RPBE gives Cl in fcc Cu: grain-boundary diffusion, Σ9 (221)[1-10] symmetric tilt (remark: the same calculation in r2SCAN missed its lab check) a segregation energy from its most stable site in bulk Cu (negative if bound) of -0.69 eV.